formula, system, theory, remark, result
bare molybdenum(110), "reaction [C4H9S]* + Mo(CO)6 → [C4H9S]Mo(CO)5* + CO at a full inhibitor layer of butanethiol (bound by BuSH → C4H9S* + ½ H2; 5.9 per nm²), 1.54 nm² cell, gas at 10 Pa", transition-state theory on r²SCAN+rVV10, "not checked against measurements; a structure isn't fully relaxed; from a constrained structure, not a true saddle; the final products' energy is unknown; with estimated vibrations", "log10 of the net rate per site in s⁻¹, ignoring competing reactions (150 °C) -55.6; log10 of the net rate per site in s⁻¹, ignoring competing reactions (250 °C) -45.4; log10 of the net rate per site in s⁻¹, ignoring competing reactions (350 °C) -38.4"
amorphous Al2O3 with 7.2 OH per 100 Å² of surface, "reaction O-H* + MoCl5 → O-MoCl4* + HCl at a full inhibitor layer of isopropanol (bound by iPrOH + OH* → C3H7O* + H2O; 3.6 per nm²), less one molecule per cell,, 1.11 nm² cell, gas at 10 Pa", transition-state theory on optB88-vdW//r²SCAN+rVV10, not checked against measurements; one patch of a glass that a learned potential made; the slab has a lower form; with estimated vibrations, "log10 of the net rate per site in s⁻¹, ignoring competing reactions (250 °C) 0.6; log10 of the net rate per site in s⁻¹, ignoring competing reactions (400 °C) -0.1; log10 of the net rate per site in s⁻¹, ignoring competing reactions (550 °C) -0.5"
F-terminated amorphous SiO2 (4.1 F nm⁻²), "reaction RuO4 → RuO4 (which only trades O with the surface, and is left with no bond to it), 1.45 nm² cell, gas at 10 Pa", transition-state theory on ωB97M-V//r²SCAN+rVV10, "r2SCAN+rVV10 missed its lab check on sticking probabilities; a product has no bond to the surface, and might desorb; its electronic state is in doubt; one patch of a glass that a learned potential made; other bonds change too; the slab has a lower form; with estimated vibrations", "log10 of the net rate per site in s⁻¹, ignoring competing reactions (150 °C) -24.3; log10 of the net rate per site in s⁻¹, ignoring competing reactions (250 °C) -19.6; log10 of the net rate per site in s⁻¹, ignoring competing reactions (350 °C) -16.5; log10 of the net rate per site in s⁻¹, ignoring competing reactions (450 °C) -14.1"
a-Si3N4 slab terminated by NH2 (4.3 nm⁻²) and NH (4.3 nm⁻²), "reaction N-H* + AlEt3 → N-AlEt2* + C2H6 (AlEt3 = triethylaluminium), 1.16 nm² cell, gas at 10 Pa", transition-state theory on rev-vdW-DF2//r²SCAN+rVV10, this method missed its lab check on sticking probabilities; its edge-sharing tetrahedra may be unusually reactive; one patch of a glass that a learned potential made; the slab has a lower form, "log10 of the net rate per site in s⁻¹, ignoring competing reactions (150 °C) 2.2; log10 of the net rate per site in s⁻¹, ignoring competing reactions (250 °C) 3.4; log10 of the net rate per site in s⁻¹, ignoring competing reactions (350 °C) 2.4; log10 of the net rate per site in s⁻¹, ignoring competing reactions (450 °C) 1.7"
Si(110) slab with one H adsorbed on each Si atom of the top layer, "reaction Si-H* + SnCl4 → Si-Cl* + SnHCl3, 1.25 nm² cell, gas at 10 Pa", transition-state theory on optB88-vdW//r²SCAN+rVV10, r2SCAN+rVV10 missed its lab check on sticking probabilities, "log10 of the net rate per site in s⁻¹, ignoring competing reactions (150 °C) -9.9; log10 of the net rate per site in s⁻¹, ignoring competing reactions (250 °C) -8.0; log10 of the net rate per site in s⁻¹, ignoring competing reactions (350 °C) -6.7; log10 of the net rate per site in s⁻¹, ignoring competing reactions (450 °C) -5.7"
amorphous HfO2 with 6.7 OH per 100 Å² of surface, "reaction HfCpCl3 → Hf(C5H5)Cl2* + Cl* (HfCpCl3 = trichloro(cyclopentadienyl)hafnium), 1.19 nm² cell, gas at 10 Pa", transition-state theory on optB88-vdW//r²SCAN+rVV10, "r2SCAN+rVV10 missed its lab check on sticking probabilities; one patch of a glass that a learned potential made; the product can fall back, so it assumes a further step that takes 1 s", "log10 of the net rate per site in s⁻¹, ignoring competing reactions (150 °C) -3.1; log10 of the net rate per site in s⁻¹, ignoring competing reactions (250 °C) -2.6; log10 of the net rate per site in s⁻¹, ignoring competing reactions (350 °C) -2.2; log10 of the net rate per site in s⁻¹, ignoring competing reactions (450 °C) -2.7"
Cu2O(100) with 5.6 bridging OH per nm² (a model of copper's native oxide), "reaction O-[C4H12NSi]* + MoCl5 → O-MoCl4* + [C4H12NSi]Cl at a full inhibitor layer of bis(dimethylamino)dimethylsilane (bound by SiMe2(NMe2)2 + H* → SiC4H12N* + C2H7N; 1.4 per nm²), less one molecule per cell,, 1.43 nm² cell, gas at 10 Pa", transition-state theory on rev-vdW-DF2//r²SCAN+rVV10, not checked against measurements; with estimated vibrations, "log10 of the net rate per site in s⁻¹, ignoring competing reactions (250 °C) -13.1; log10 of the net rate per site in s⁻¹, ignoring competing reactions (400 °C) -7.1; log10 of the net rate per site in s⁻¹, ignoring competing reactions (550 °C) -3.5"
bare tungsten(110), "reaction HfCl4 → HfCl3* + Cl* at a full inhibitor layer of trichloro(propyl)silane (bound by Si(nPr)Cl3 → SiC3H7* + 3 Cl*; 1.3 per nm²), less one molecule per cell,, 1.48 nm² cell, gas at 10 Pa", transition-state theory on optB88-vdW//r²SCAN+rVV10, "not checked against measurements; the product can fall back, so it assumes a further step that takes 1 s; with estimated vibrations", "log10 of the net rate per site in s⁻¹, ignoring competing reactions (150 °C) -0.3; log10 of the net rate per site in s⁻¹, ignoring competing reactions (250 °C) -0.1; log10 of the net rate per site in s⁻¹, ignoring competing reactions (350 °C) 0.0"